Relaxed structures from a DFT study of a Ga vacancy near the interface of pseudomorphic Al0.25Ga0.75N on GaN(0001)

They can include metastable forms and reference structures, such as a clean host or a free molecule. Learned potentials proposed many of the starting structures, and made any amorphous part.

A periodic cell (Al20Ga139N160, charge -1), relaxed in r2SCAN:
319
Lattice="12.7344 0 0 0 11.0283 0 0 0 25.7721" pbc="T T T"
N 0.037 1.856 0.719
N 3.212 1.857 0.681
N 6.392 1.853 0.728
N 9.587 1.858 0.666
N 1.626 4.612 0.729
N 4.798 4.61 0.727
N 7.993 4.613 0.712
N 11.175 4.614 0.714
N 0.029 7.375 0.669
N 3.21 7.378 0.708
N 6.399 7.371 0.664
N 9.584 7.374 0.715
N 1.621 10.137 0.718
N 4.803 10.136 0.724
N 7.996 10.125 0.711
N 11.172 10.129 0.711
Ga 8.006 0.94 1.343
Ga 6.402 3.698 1.349
Ga 4.806 6.463 1.34
Ga 7.988 6.457 1.344
Ga 6.401 9.206 1.34
Ga 1.632 0.945 1.392
Ga 4.785 0.949 1.386
Ga 11.177 0.941 1.361
Ga 0.03 3.69 1.369
Ga 3.21 3.674 1.387
Ga 9.589 3.687 1.353
Ga 1.615 6.462 1.352
Ga 11.184 6.456 1.356
Ga 0.033 9.21 1.361
Ga 3.206 9.215 1.365
Ga 9.59 9.212 1.364
N 8.023 0.943 3.288
N 11.194 0.942 3.297
N 1.645 0.952 3.331
N 4.798 0.958 3.349
N 0.04 3.703 3.299
N 6.422 3.708 3.289
N 9.603 3.695 3.303
N 1.628 6.479 3.298
N 4.818 6.474 3.283
N 8.005 6.459 3.294
N 11.19 6.462 3.304
N 0.039 9.225 3.296
N 3.223 9.22 3.294
N 6.421 9.213 3.287
N 9.601 9.217 3.31
N 3.222 3.68 3.351
Ga 6.433 1.867 3.908
Ga 1.614 4.637 3.925
Ga 4.831 4.634 3.907
Ga 8.017 4.62 3.935
Ga 3.222 7.394 3.948
Ga 6.415 7.378 3.93
Ga 9.6 7.38 3.942
Ga 4.815 10.118 3.918
Ga 8.011 10.136 3.936
Ga 0.058 1.86 4.026
Ga 9.623 1.856 3.96
Ga 11.198 4.62 3.957
Ga 0.04 7.405 3.963
Ga 11.2 10.145 3.96
Ga 1.631 10.152 4.022
Ga 3.18 1.84 4.11
N 6.517 1.881 5.848
N 4.897 4.691 5.846
N 9.628 1.857 5.913
N 12.733 1.931 5.893
N 8.03 4.626 5.888
N 1.614 4.676 5.869
N 11.187 4.655 5.909
N 0.021 7.403 5.916
N 3.253 7.375 5.9
N 6.442 7.386 5.882
N 9.595 7.394 5.898
N 1.655 10.056 5.888
N 4.85 10.097 5.864
N 8.022 10.137 5.892
N 11.199 10.15 5.918
N 3.397 1.964 6.08
Ga 4.972 0.901 6.403
Ga 3.261 3.863 6.403
Ga 8.064 0.944 6.521
Ga 11.289 0.974 6.542
Ga 0.056 3.668 6.516
Ga 6.434 3.707 6.492
Ga 9.624 3.695 6.518
Ga 1.624 6.506 6.511
Ga 4.844 6.497 6.514
Ga 8.019 6.458 6.519
Ga 11.188 6.475 6.529
Ga 6.437 9.209 6.514
Ga 9.622 9.23 6.529
Ga 0.103 9.285 6.541
Ga 3.194 9.255 6.512
Ga 3.24 1.874 8.133
N 4.898 0.9 8.374
N 3.22 3.793 8.375
N 8.031 0.938 8.484
N 11.275 0.96 8.537
N 0.043 3.693 8.504
N 6.405 3.695 8.455
N 9.595 3.696 8.487
N 7.998 6.449 8.482
N 1.616 6.481 8.479
N 4.814 6.466 8.477
N 11.185 6.475 8.497
N 3.215 9.232 8.498
N 6.418 9.2 8.475
N 9.607 9.22 8.499
N 0.093 9.292 8.536
Ga 6.408 1.853 9.067
Ga 9.623 1.856 9.114
Ga 1.622 4.632 9.069
Ga 4.804 4.61 9.066
Ga 7.994 4.607 9.1
Ga 11.179 4.625 9.112
Ga 0.04 7.412 9.115
Ga 3.213 7.378 9.099
Ga 6.402 7.366 9.107
Ga 9.583 7.375 9.116
Ga 4.817 10.128 9.069
Ga 7.999 10.127 9.107
Ga 11.199 10.147 9.14
Ga 0.092 1.915 9.258
Ga 1.697 10.158 9.256
N 2.042 1.184 9.412
N 2.855 1.651 10.825
N 6.285 1.814 11.03
N 4.718 4.54 11.03
N 1.536 4.591 11.042
N 4.746 10.063 11.038
N 9.49 1.831 11.075
N 7.926 4.581 11.065
N 11.104 4.591 11.08
N 3.167 7.323 11.067
N 6.343 7.327 11.067
N 9.528 7.343 11.08
N 12.707 7.328 11.078
N 7.929 10.099 11.071
N 11.117 10.101 11.107
N 12.628 1.835 11.191
N 1.539 10.027 11.189
Ga 4.662 0.872 11.559
Ga 3.088 3.606 11.559
Ga 7.895 0.909 11.691
Ga 6.325 3.652 11.664
Ga 9.515 3.665 11.707
Ga 12.685 3.684 11.728
Ga 1.569 6.419 11.7
Ga 4.747 6.392 11.686
Ga 7.936 6.418 11.703
Ga 11.115 6.421 11.71
Ga 3.167 9.145 11.723
Ga 6.343 9.169 11.694
Ga 9.52 9.181 11.704
Ga 1.423 0.826 11.814
Ga 11.051 0.904 11.75
Ga 12.677 9.136 11.751
N 4.663 0.926 13.567
N 3.135 3.579 13.568
N 6.331 3.656 13.616
N 1.559 0.904 13.731
N 7.936 0.923 13.658
N 11.053 0.915 13.709
N 9.514 3.626 13.673
N 12.694 3.668 13.672
N 1.535 6.428 13.668
N 4.775 6.418 13.652
N 7.898 6.435 13.667
N 11.141 6.436 13.678
N 6.33 9.139 13.659
N 12.688 9.125 13.71
N 3.156 9.161 13.666
N 9.513 9.175 13.656
Ga 6.301 1.817 14.237
Ga 4.727 4.555 14.235
Al 3.134 1.812 14.255
Al 9.495 1.826 14.281
Ga 12.672 1.83 14.311
Ga 1.569 4.567 14.263
Ga 7.918 4.578 14.275
Ga 11.101 4.585 14.297
Ga 3.16 7.321 14.286
Al 6.333 7.332 14.26
Ga 9.518 7.338 14.288
Al 12.704 7.322 14.287
Ga 1.556 10.065 14.31
Ga 4.74 10.104 14.258
Ga 7.921 10.095 14.279
Ga 11.1 10.088 14.309
N 3.158 1.826 16.15
N 9.514 1.828 16.174
N 6.327 1.858 16.207
N 1.545 4.559 16.227
N 4.772 4.556 16.205
N 7.896 4.565 16.234
N 6.34 7.34 16.157
N 12.713 7.332 16.179
N 3.163 7.371 16.242
N 9.525 7.376 16.247
N 4.72 10.088 16.222
N 7.963 10.081 16.238
N 12.701 1.863 16.26
N 11.144 4.566 16.252
N 1.599 10.072 16.259
N 11.085 10.078 16.262
Ga 1.572 0.91 16.845
Ga 4.742 0.913 16.841
Ga 7.927 0.913 16.839
Ga 3.162 3.653 16.842
Al 6.335 3.66 16.821
Al 12.712 3.668 16.844
Ga 1.569 6.418 16.847
Ga 4.76 6.415 16.835
Ga 7.926 6.425 16.843
Al 3.167 9.177 16.84
Ga 6.34 9.173 16.837
Al 9.522 9.179 16.849
Ga 11.102 0.912 16.857
Ga 9.52 3.66 16.85
Ga 11.123 6.425 16.856
Ga 12.709 9.166 16.858
N 6.35 3.668 18.717
N 12.724 3.675 18.734
N 3.176 9.184 18.731
N 9.534 9.186 18.738
N 1.614 0.934 18.801
N 4.728 0.933 18.797
N 7.973 0.935 18.797
N 11.094 0.934 18.81
N 3.172 3.631 18.797
N 9.535 3.634 18.805
N 1.549 6.445 18.803
N 4.798 6.442 18.794
N 7.912 6.446 18.799
N 11.163 6.449 18.809
N 6.352 9.147 18.796
N 12.722 9.146 18.811
Al 3.173 1.834 19.41
Ga 6.353 1.842 19.41
Al 9.535 1.834 19.411
Ga 12.724 1.842 19.412
Ga 1.577 4.586 19.415
Ga 4.771 4.585 19.41
Ga 7.936 4.586 19.408
Ga 11.137 4.588 19.414
Al 6.355 7.348 19.405
Al 12.726 7.346 19.414
Ga 3.176 7.352 19.41
Ga 9.537 7.354 19.413
Ga 1.589 10.101 19.411
Ga 4.759 10.102 19.411
Ga 7.949 10.103 19.411
Ga 11.124 10.101 19.415
N 3.186 1.842 21.295
N 9.55 1.84 21.297
N 0.004 7.354 21.299
N 6.367 7.356 21.293
N 0.003 1.88 21.366
N 6.367 1.881 21.365
N 1.562 4.578 21.368
N 4.81 4.577 21.365
N 7.924 4.578 21.364
N 11.178 4.578 21.368
N 3.187 7.394 21.366
N 9.552 7.393 21.367
N 1.628 10.094 21.365
N 4.744 10.095 21.365
N 7.992 10.094 21.366
N 11.112 10.093 21.368
Ga 1.602 0.927 21.98
Ga 4.77 0.928 21.981
Ga 7.966 0.928 21.98
Ga 11.139 0.928 21.978
Al 0.005 3.68 21.982
Ga 3.187 3.671 21.982
Al 6.369 3.679 21.982
Ga 9.553 3.672 21.976
Ga 1.589 6.439 21.981
Ga 4.785 6.439 21.978
Ga 7.954 6.441 21.976
Ga 11.152 6.441 21.979
Ga 0.005 9.187 21.979
Al 3.187 9.196 21.979
Ga 6.368 9.187 21.978
Al 9.554 9.194 21.977
N 1.645 0.952 23.929
N 4.754 0.952 23.932
N 8.008 0.952 23.931
N 11.126 0.951 23.928
N 3.198 3.645 23.933
N 9.567 3.647 23.926
N 0.018 3.687 23.871
N 6.38 3.685 23.872
N 1.572 6.462 23.931
N 4.825 6.462 23.93
N 7.94 6.464 23.927
N 11.194 6.465 23.928
N 0.018 9.162 23.928
N 3.199 9.205 23.867
N 6.38 9.162 23.93
N 9.567 9.201 23.863
Ga 0.021 1.853 24.55
Al 9.572 1.851 24.548
Ga 7.974 4.604 24.539
Ga 11.165 4.605 24.543
Ga 3.199 7.371 24.539
Al 6.385 7.364 24.545
Ga 9.57 7.369 24.541
Ga 1.612 10.124 24.549
Ga 4.786 10.123 24.55
Ga 7.982 10.118 24.539
Ga 11.157 10.12 24.542
Al 3.199 1.85 24.56
Ga 6.38 1.851 24.551
Ga 1.607 4.603 24.554
Ga 4.791 4.602 24.55
Al 0.018 7.366 24.55

A periodic cell (Al20Ga139N160, charge +1), relaxed in r2SCAN:
319
Lattice="12.7344 0 0 0 11.0283 0 0 0 25.7721" pbc="T T T"
N 0.007 1.823 0.728
N 3.174 1.821 0.682
N 6.363 1.829 0.719
N 9.552 1.827 0.674
N 1.589 4.58 0.718
N 4.772 4.58 0.718
N 7.956 4.584 0.716
N 11.146 4.58 0.718
N -0.001 7.342 0.672
N 3.182 7.344 0.718
N 6.365 7.343 0.67
N 9.55 7.345 0.716
N 1.592 10.097 0.721
N 4.769 10.1 0.723
N 7.959 10.099 0.717
N 11.142 10.1 0.722
Ga 4.764 0.915 1.349
Ga 7.963 0.914 1.339
Ga 11.14 0.915 1.349
Ga 3.18 3.653 1.348
Ga 9.55 3.66 1.339
Ga 1.585 6.42 1.333
Ga 4.78 6.423 1.334
Ga 7.952 6.426 1.335
Ga 11.145 6.423 1.334
Ga 0.001 9.173 1.334
Ga 3.179 9.179 1.346
Ga 6.365 9.176 1.337
Ga 9.55 9.182 1.348
Ga 1.595 0.901 1.366
Ga 0.001 3.659 1.36
Ga 6.365 3.666 1.351
N 1.592 0.869 3.348
N 4.762 0.913 3.305
N 7.959 0.913 3.297
N 11.149 0.913 3.305
N 3.177 3.649 3.305
N 0.004 3.652 3.312
N 6.365 3.666 3.305
N 9.55 3.664 3.298
N 1.588 6.417 3.29
N 4.777 6.419 3.292
N 7.955 6.426 3.293
N 11.141 6.418 3.292
N -0.001 9.168 3.304
N 3.18 9.171 3.313
N 6.363 9.181 3.298
N 9.552 9.183 3.305
Ga 6.361 1.827 3.929
Ga 9.554 1.828 3.933
Ga 1.591 4.578 3.926
Ga 4.769 4.578 3.929
Ga 7.958 4.587 3.926
Ga 11.145 4.578 3.929
Ga 3.184 7.324 3.918
Ga 6.365 7.343 3.925
Ga 9.55 7.342 3.921
Ga 12.731 7.325 3.922
Ga 4.773 10.106 3.924
Ga 7.957 10.103 3.925
Ga 11.143 10.106 3.923
Ga 0.018 1.813 3.99
Ga 3.162 1.814 3.994
Ga 1.588 10.063 3.964
N 6.369 1.83 5.89
N 9.546 1.831 5.892
N 3.237 1.881 5.913
N 12.679 1.879 5.91
N 1.591 4.601 5.888
N 4.777 4.611 5.889
N 7.958 4.596 5.887
N 11.139 4.61 5.889
N 0.004 7.347 5.879
N 3.177 7.346 5.878
N 6.367 7.359 5.882
N 9.549 7.358 5.88
N 4.722 10.104 5.887
N 7.958 10.104 5.887
N 11.194 10.104 5.886
Ga 0.114 9.213 6.43
Ga 3.071 9.21 6.433
Ga 4.755 0.921 6.504
Ga 7.957 0.916 6.508
Ga 11.161 0.922 6.503
Ga 0.005 3.676 6.503
Ga 3.176 3.678 6.504
Ga 6.362 3.674 6.507
Ga 9.554 3.675 6.508
Ga 1.591 6.426 6.503
Ga 4.778 6.444 6.505
Ga 7.958 6.436 6.51
Ga 11.137 6.444 6.505
Ga 6.347 9.192 6.508
Ga 9.57 9.191 6.508
N 1.593 0.868 7.027
N 1.592 1.05 8.217
N 0.012 9.216 8.422
N 3.17 9.216 8.426
N 4.782 0.923 8.474
N 7.958 0.921 8.471
N 11.134 0.923 8.473
N -0.001 3.714 8.478
N 3.183 3.715 8.476
N 6.365 3.684 8.475
N 9.551 3.684 8.473
N 1.591 6.449 8.467
N 7.958 6.444 8.47
N 4.78 6.456 8.466
N 11.136 6.455 8.466
N 6.361 9.203 8.467
N 9.556 9.202 8.47
Ga 6.39 1.849 9.111
Ga 9.527 1.851 9.108
Ga 12.577 1.949 9.143
Ga 3.34 1.951 9.14
Ga 1.592 4.623 9.122
Ga 4.795 4.631 9.11
Ga 7.959 4.608 9.107
Ga 11.119 4.63 9.11
Ga 3.191 7.347 9.093
Ga 12.725 7.349 9.089
Ga 6.374 7.367 9.107
Ga 9.543 7.366 9.109
Ga 4.779 10.116 9.1
Ga 7.957 10.115 9.106
Ga 11.14 10.116 9.099
Ga 1.589 9.921 9.172
N 0.005 1.846 11.047
N 3.176 1.848 11.042
N 0 7.372 11.044
N 3.182 7.369 11.05
N 6.365 1.845 11.064
N 9.552 1.848 11.059
N 1.593 4.614 11.07
N 4.772 4.609 11.064
N 7.96 4.605 11.063
N 11.14 4.609 11.063
N 6.367 7.362 11.058
N 9.549 7.359 11.063
N 1.589 10.131 11.058
N 4.774 10.118 11.055
N 7.956 10.12 11.062
N 11.148 10.118 11.054
Ga 1.593 0.94 11.71
Ga 4.783 0.92 11.712
Ga 7.96 0.927 11.711
Ga 11.13 0.92 11.712
Ga -0.001 3.704 11.706
Ga 3.183 3.702 11.717
Ga 6.369 3.688 11.7
Ga 9.547 3.686 11.711
Ga 4.779 6.448 11.708
Ga 7.957 6.442 11.709
Ga 11.141 6.448 11.708
Ga 1.589 6.455 11.708
Ga 3.202 9.195 11.711
Ga 6.37 9.195 11.707
Ga 9.546 9.197 11.696
Ga 12.714 9.194 11.722
N -0.001 3.682 13.64
N 6.365 3.684 13.641
N 3.18 9.199 13.641
N 9.551 9.199 13.638
N 1.622 0.945 13.652
N 4.74 0.944 13.66
N 7.989 0.944 13.664
N 11.113 0.944 13.66
N 3.182 3.646 13.663
N 9.55 3.648 13.665
N 1.56 6.461 13.661
N 4.803 6.46 13.662
N 7.927 6.459 13.664
N 11.175 6.46 13.662
N 0.001 9.164 13.664
N 6.364 9.163 13.662
Al 3.184 1.846 14.277
Ga 6.367 1.847 14.289
Al 9.549 1.846 14.275
Ga 12.732 1.846 14.292
Ga 1.59 4.604 14.29
Ga 4.777 4.603 14.29
Ga 7.958 4.603 14.29
Ga 11.14 4.604 14.29
Al -0.001 7.358 14.278
Ga 3.183 7.358 14.293
Al 6.366 7.359 14.275
Ga 9.549 7.36 14.288
Ga 1.591 10.117 14.293
Ga 4.777 10.116 14.293
Ga 7.958 10.116 14.289
Ga 11.138 10.116 14.293
N 3.181 1.841 16.163
N 9.551 1.841 16.164
N 0 1.877 16.238
N 6.365 1.877 16.239
N 1.56 4.582 16.238
N 4.804 4.581 16.239
N 7.927 4.58 16.241
N 11.173 4.581 16.239
N 0 7.357 16.166
N 3.182 7.393 16.241
N 6.366 7.356 16.164
N 9.55 7.392 16.239
N 1.622 10.097 16.239
N 4.743 10.095 16.24
N 7.989 10.095 16.24
N 11.111 10.095 16.24
Al 6.366 3.679 16.847
Al 12.733 3.68 16.847
Al 3.183 9.194 16.849
Al 9.549 9.193 16.848
Ga 1.597 0.927 16.855
Ga 4.768 0.926 16.853
Ga 7.964 0.926 16.852
Ga 11.135 0.926 16.854
Ga 3.182 3.673 16.853
Ga 9.55 3.672 16.852
Ga 1.584 6.441 16.854
Ga 4.781 6.441 16.853
Ga 7.951 6.44 16.852
Ga 11.147 6.441 16.853
Ga 6.367 9.186 16.853
Ga 12.733 9.186 16.854
N -0.001 3.676 18.735
N 6.365 3.676 18.735
N 3.182 9.191 18.736
N 9.55 9.191 18.736
N 1.623 0.938 18.806
N 4.741 0.938 18.805
N 7.991 0.939 18.804
N 11.109 0.938 18.805
N 3.182 3.638 18.804
N 9.55 3.638 18.805
N 1.558 6.452 18.805
N 4.807 6.452 18.805
N 7.925 6.452 18.804
N 11.175 6.452 18.805
N -0.001 9.152 18.805
N 6.365 9.152 18.805
Al 3.183 1.838 19.414
Ga 6.366 1.845 19.415
Al 9.55 1.838 19.414
Ga 12.733 1.845 19.416
Ga 1.585 4.591 19.416
Ga 4.78 4.591 19.415
Ga 7.952 4.591 19.414
Ga 11.147 4.591 19.415
Al -0.001 7.352 19.414
Ga 3.183 7.359 19.416
Al 6.366 7.352 19.413
Ga 9.55 7.359 19.415
Ga 1.597 10.106 19.417
Ga 4.768 10.106 19.416
Ga 7.964 10.106 19.415
Ga 11.135 10.106 19.416
N 3.182 1.834 21.301
N 9.55 1.834 21.301
N -0.001 7.349 21.301
N 6.366 7.349 21.301
N -0.001 1.872 21.371
N 6.365 1.872 21.371
N 1.558 4.572 21.371
N 4.806 4.572 21.37
N 7.925 4.572 21.37
N 11.175 4.572 21.37
N 3.182 7.387 21.371
N 9.55 7.387 21.37
N 1.623 10.087 21.372
N 4.741 10.087 21.371
N 7.991 10.087 21.371
N 11.109 10.087 21.371
Ga 1.597 0.919 21.978
Ga 4.767 0.919 21.979
Ga 7.964 0.919 21.978
Ga 11.136 0.919 21.979
Al -0.001 3.671 21.979
Ga 3.182 3.663 21.979
Al 6.366 3.672 21.978
Ga 9.55 3.664 21.977
Ga 1.584 6.432 21.977
Ga 4.781 6.432 21.977
Ga 7.951 6.433 21.976
Ga 11.148 6.432 21.977
Al 3.182 9.186 21.979
Ga 6.365 9.179 21.977
Al 9.55 9.187 21.978
Ga 12.733 9.179 21.978
N 1.625 0.931 23.934
N 4.737 0.932 23.936
N 7.992 0.933 23.934
N 11.109 0.933 23.936
N 3.182 3.625 23.935
N 9.55 3.628 23.933
N -0.001 3.666 23.872
N 6.365 3.669 23.87
N 1.556 6.444 23.934
N 4.808 6.445 23.933
N 7.923 6.446 23.932
N 11.176 6.445 23.933
N -0.001 9.143 23.935
N 6.365 9.144 23.934
N 3.182 9.184 23.872
N 9.55 9.184 23.871
Ga 0.002 1.833 24.543
Ga 6.365 1.835 24.537
Al 9.551 1.831 24.546
Ga 1.587 4.582 24.537
Ga 4.776 4.583 24.536
Ga 7.954 4.585 24.534
Ga 11.146 4.583 24.536
Ga 3.182 7.349 24.534
Al 6.366 7.345 24.543
Ga 9.55 7.349 24.533
Al 12.733 7.344 24.543
Ga 1.594 10.101 24.536
Ga 4.769 10.101 24.538
Ga 7.961 10.101 24.535
Ga 11.138 10.101 24.537
Al 3.179 1.828 24.551

A periodic cell (Al20Ga139N160, charge +1), relaxed in r2SCAN:
319
Lattice="12.7344 0 0 0 11.0283 0 0 0 25.7721" pbc="T T T"
N 3.143 1.841 0.698
N 6.327 1.847 0.731
N 9.519 1.851 0.673
N 12.701 1.859 0.719
N 1.568 4.602 0.738
N 4.74 4.599 0.736
N 7.925 4.606 0.716
N 11.119 4.614 0.719
N 3.161 7.375 0.739
N 6.341 7.359 0.677
N 9.529 7.369 0.717
N 12.72 7.377 0.687
N 1.574 10.137 0.744
N 4.747 10.12 0.742
N 7.938 10.118 0.719
N 11.128 10.123 0.733
Ga 7.93 0.932 1.336
Ga 11.108 0.943 1.338
Ga 9.521 3.688 1.33
Ga 1.566 6.448 1.348
Ga 4.755 6.444 1.349
Ga 7.933 6.448 1.336
Ga 11.128 6.459 1.337
Ga 6.347 9.191 1.341
Ga 9.531 9.205 1.348
Ga 1.544 0.949 1.367
Ga 4.73 0.932 1.366
Ga 3.154 3.666 1.366
Ga 6.338 3.686 1.355
Ga 12.701 3.689 1.352
Ga 3.154 9.211 1.381
Ga 12.725 9.208 1.362
N 4.703 0.929 3.347
N 7.91 0.931 3.295
N 11.091 0.949 3.301
N 3.142 3.64 3.349
N 6.33 3.684 3.311
N 9.515 3.699 3.286
N 12.687 3.703 3.311
N 1.569 6.443 3.311
N 4.745 6.434 3.314
N 7.94 6.449 3.296
N 11.133 6.475 3.297
N 0.013 9.234 3.344
N 6.349 9.19 3.3
N 9.539 9.213 3.304
N 1.485 0.977 3.359
N 3.139 9.226 3.358
Ga 6.32 1.846 3.939
Ga 9.491 1.865 3.919
Ga 1.557 4.602 3.93
Ga 4.734 4.587 3.944
Ga 7.923 4.611 3.926
Ga 11.095 4.638 3.917
Ga 3.157 7.365 3.943
Ga 6.346 7.351 3.937
Ga 9.532 7.375 3.929
Ga 12.726 7.385 3.943
Ga 4.77 10.107 3.949
Ga 7.94 10.12 3.928
Ga 11.127 10.138 3.924
Ga 3.09 1.802 4.001
Ga 12.624 1.899 4.029
Ga 1.578 10.199 3.996
N 6.316 1.827 5.895
N 9.505 1.871 5.869
N 1.532 4.545 5.884
N 4.695 4.524 5.903
N 7.917 4.604 5.881
N 11.103 4.646 5.869
N 6.351 7.32 5.891
N 0.031 7.44 5.9
N 3.159 7.359 5.9
N 9.555 7.386 5.886
N 4.825 10.069 5.898
N 7.972 10.113 5.884
N 11.187 10.194 5.877
N 3 1.581 6.064
N 1.729 10.381 6.06
Ga 11.182 1.046 6.429
Ga 12.643 3.596 6.435
Ga 7.943 0.92 6.522
Ga 6.337 3.666 6.531
Ga 9.517 3.706 6.507
Ga 1.572 6.42 6.528
Ga 4.752 6.398 6.527
Ga 7.963 6.438 6.522
Ga 11.154 6.481 6.519
Ga 6.406 9.156 6.532
Ga 9.581 9.231 6.518
N 1.762 0.812 6.592
Ga 4.786 0.841 6.568
Ga 3.088 3.602 6.555
Ga 3.252 9.191 6.567
Ga 0.031 9.3 6.55
N 1.724 0.838 8.18
N 11.191 0.924 8.395
N 0.015 3.638 8.401
N 4.839 0.879 8.498
N 7.994 0.908 8.47
N 3.19 3.644 8.48
N 6.382 3.659 8.48
N 9.562 3.674 8.456
N 1.606 6.41 8.472
N 4.794 6.402 8.475
N 7.983 6.424 8.472
N 11.168 6.427 8.466
N 3.245 9.144 8.5
N 0.035 9.191 8.476
N 6.408 9.165 8.481
N 9.588 9.19 8.468
Ga 0.062 1.803 8.992
Ga 3.248 1.802 9.063
Ga 6.414 1.825 9.127
Ga 9.589 1.837 9.082
Ga 1.593 4.57 9.094
Ga 4.79 4.571 9.117
Ga 7.975 4.588 9.114
Ga 11.159 4.579 9.083
Ga 0.02 7.342 9.108
Ga 3.208 7.308 9.126
Ga 6.389 7.328 9.117
Ga 9.573 7.346 9.11
Ga 1.653 10.066 9.065
Ga 4.83 10.074 9.144
Ga 7.992 10.099 9.116
Ga 11.172 10.119 9.09
N 0.055 1.804 10.967
N 3.2 1.809 11.012
N 9.585 1.826 11.034
N 1.607 4.579 11.042
N 11.167 4.579 11.037
N 1.621 10.109 11.016
N 11.17 10.106 11.04
N 6.395 1.823 11.072
N 4.788 4.577 11.065
N 7.981 4.584 11.063
N 0.022 7.344 11.052
N 3.201 7.328 11.071
N 6.385 7.334 11.065
N 9.573 7.339 11.06
N 4.808 10.09 11.082
N 7.982 10.098 11.066
Ga 1.621 0.903 11.692
Ga 4.798 0.904 11.702
Ga 7.993 0.908 11.705
Ga 11.18 0.914 11.673
Ga 0.021 3.646 11.661
Ga 3.195 3.652 11.688
Ga 6.388 3.665 11.701
Ga 9.574 3.662 11.694
Ga 1.604 6.415 11.704
Ga 4.795 6.415 11.715
Ga 7.979 6.422 11.71
Ga 11.166 6.419 11.697
Ga 0.025 9.184 11.685
Ga 3.205 9.174 11.69
Ga 6.397 9.169 11.719
Ga 9.579 9.181 11.691
N 1.638 0.926 13.645
N 11.135 0.932 13.636
N 3.195 3.624 13.646
N 0.013 3.656 13.611
N 6.381 3.667 13.643
N 0.019 9.148 13.644
N 3.194 9.18 13.633
N 9.571 9.182 13.635
N 4.757 0.929 13.657
N 8.01 0.928 13.66
N 9.566 3.631 13.652
N 1.573 6.436 13.658
N 4.82 6.439 13.668
N 7.944 6.442 13.665
N 11.189 6.439 13.654
N 6.385 9.144 13.671
Ga 0.016 1.828 14.278
Al 3.197 1.828 14.268
Ga 6.383 1.829 14.282
Al 9.571 1.83 14.262
Ga 1.601 4.579 14.273
Ga 4.785 4.582 14.283
Ga 7.975 4.585 14.284
Ga 11.16 4.582 14.273
Al 0.013 7.344 14.262
Ga 3.194 7.341 14.283
Al 6.381 7.341 14.277
Ga 9.568 7.343 14.282
Ga 1.606 10.1 14.281
Ga 4.788 10.099 14.282
Ga 7.978 10.101 14.285
Ga 11.161 10.104 14.273
N 3.189 1.832 16.16
N 9.562 1.832 16.157
N 0.009 1.868 16.232
N 6.374 1.867 16.237
N 1.566 4.569 16.23
N 4.81 4.57 16.238
N 7.936 4.571 16.239
N 11.183 4.571 16.23
N 0.007 7.349 16.157
N 6.374 7.345 16.169
N 3.189 7.383 16.238
N 9.559 7.383 16.237
N 1.629 10.087 16.235
N 4.75 10.085 16.237
N 7.998 10.086 16.239
N 11.121 10.088 16.23
Ga 1.604 0.918 16.847
Ga 4.775 0.917 16.847
Ga 7.974 0.918 16.845
Ga 11.144 0.918 16.845
Al 0.006 3.671 16.84
Ga 3.187 3.663 16.847
Al 6.372 3.67 16.842
Ga 9.559 3.663 16.844
Ga 1.59 6.431 16.843
Ga 4.786 6.431 16.848
Ga 7.96 6.431 16.848
Ga 11.157 6.431 16.843
Ga 0.006 9.179 16.845
Al 3.189 9.185 16.843
Ga 6.373 9.178 16.848
Al 9.559 9.186 16.84
N -0.001 3.675 18.733
N 6.365 3.675 18.735
N 3.182 9.189 18.736
N 9.551 9.19 18.734
N 1.623 0.937 18.804
N 4.74 0.937 18.805
N 7.991 0.938 18.804
N 11.109 0.937 18.803
N 3.181 3.637 18.804
N 9.55 3.637 18.802
N 1.557 6.45 18.802
N 4.806 6.451 18.806
N 7.925 6.452 18.806
N 11.176 6.451 18.802
N 0 9.151 18.803
N 6.365 9.152 18.806
Al 3.181 1.838 19.412
Ga 6.364 1.844 19.412
Al 9.549 1.838 19.409
Ga 12.733 1.845 19.412
Ga 1.584 4.592 19.413
Ga 4.778 4.591 19.413
Ga 7.951 4.59 19.41
Ga 11.147 4.592 19.41
Al -0.001 7.352 19.41
Ga 3.181 7.358 19.413
Al 6.364 7.352 19.411
Ga 9.55 7.359 19.41
Ga 1.596 10.105 19.413
Ga 4.767 10.105 19.414
Ga 7.963 10.106 19.411
Ga 11.136 10.105 19.411
N 3.173 1.842 21.304
N 9.541 1.841 21.302
N 6.356 7.356 21.304
N 12.728 7.357 21.303
N 6.355 1.879 21.373
N 12.725 1.881 21.373
N 1.55 4.581 21.374
N 4.796 4.58 21.375
N 7.915 4.579 21.372
N 11.167 4.581 21.372
N 3.174 7.395 21.376
N 9.543 7.395 21.371
N 1.616 10.095 21.374
N 4.732 10.094 21.375
N 7.982 10.094 21.373
N 11.102 10.094 21.372
Ga 1.588 0.927 21.978
Ga 4.756 0.926 21.98
Ga 7.953 0.927 21.975
Ga 11.126 0.927 21.975
Ga 3.172 3.671 21.98
Al 6.354 3.68 21.978
Ga 9.54 3.673 21.973
Al 12.724 3.682 21.977
Ga 1.576 6.441 21.981
Ga 4.77 6.44 21.979
Ga 7.942 6.441 21.973
Ga 11.141 6.443 21.975
Al 3.173 9.195 21.983
Ga 6.355 9.187 21.978
Al 9.542 9.196 21.976
Ga 12.726 9.188 21.979
N 1.607 0.948 23.941
N 4.717 0.946 23.945
N 7.971 0.948 23.937
N 11.088 0.947 23.937
N 3.164 3.64 23.945
N 9.533 3.646 23.934
N 6.344 3.683 23.877
N 12.718 3.687 23.875
N 1.542 6.461 23.946
N 4.79 6.459 23.943
N 7.907 6.462 23.934
N 11.165 6.466 23.937
N 3.165 9.2 23.883
N 6.347 9.158 23.941
N 9.537 9.201 23.874
N 12.722 9.162 23.942
Ga 6.342 1.849 24.541
Al 9.529 1.847 24.542
Ga 12.714 1.853 24.532
Ga 1.572 4.6 24.545
Ga 4.756 4.599 24.544
Ga 7.934 4.602 24.531
Ga 11.128 4.605 24.532
Ga 3.167 7.368 24.547
Al 6.348 7.359 24.546
Ga 9.534 7.366 24.532
Ga 1.579 10.121 24.548
Ga 4.752 10.116 24.548
Ga 7.945 10.115 24.533
Ga 11.125 10.117 24.54
Al 3.16 1.844 24.557
Al 12.72 7.366 24.551
